First-principles data

1. A15 Cr3Si(100)/K2NiF4-type Ba2ZrS4(001) stack: r2SCAN+rVV10 (remark: this method failed a lab check: work of separation) work of separation 1.50 J/m²
2. orthorhombic Pd3S(110)/orthorhombic PrScO3(100) stack: r2SCAN+rVV10 (remark: this method failed a lab check: work of separation) work of separation 1.35 J/m²
3. R-3m Sr3V2O8(0001) on P63mc BeO(0001)A: r2SCAN+rVV10 work of separation 2.35 J/m², shortest distance across 1.84 Å, interface dipole -3.15 eV
4. P21/c Ca3WO6(001) on P63/mmc CuAlO2(10-10): r2SCAN+rVV10 work of separation 1.18 J/m², shortest distance across 1.90 Å, interface dipole -1.08 eV
5. Cmcm Nb2B3(010) on P6/mmm LaCu2(10-10): r2SCAN+rVV10 work of separation 3.77 J/m², shortest distance across 2.20 Å, contact potential -0.03 eV
6. face-centered cubic Pt(111)/trigonal SrGeTeO6(0001) stack: r2SCAN+rVV10 (remark: this method failed a lab check: work of separation) work of separation 0.48 J/m²
7. bilayer ZrCl2: r2SCAN+rVV10 work of separation 0.252 J/m², shear stiffness 13.2 GPa/nm, gap between the layers' outermost nuclei 3.052 Å
8. trigonal Rb2PtC2(10-10)/hexagonal BeO(10-10) stack: r2SCAN+rVV10 work of separation 0.24 J/m², shortest distance across 2.87 Å, interface dipole -0.53 eV
9. cubic Ir(100)/cubic YPd3(100) stack: r2SCAN+rVV10 work of separation 4.20 J/m², shortest distance across 2.63 Å, contact potential 2.05 eV
10. Cu(001)/Y2O3(110) (bixbyite structure) interface: r2SCAN+rVV10 (remark: this method failed a lab check: a work of adhesion's change between two substrates) work of separation 1.23 J/m², work of adhesion (at most twice the metal's surface energy) 1.23 J/m², contact angle 113 degrees
11. CuPd(110)/ThO2(110) (fluorite structure) interface: r2SCAN+rVV10 (remark: this method failed a lab check: a work of adhesion's change between two substrates) work of separation 1.21 J/m², work of adhesion (at most twice the metal's surface energy) 1.21 J/m², contact angle 112 degrees
12. Pm-3m ThRh3(110) on P21/m TiS3(001): r2SCAN+rVV10 (remark: this method failed a lab check: work of separation) work of separation 2.24 J/m²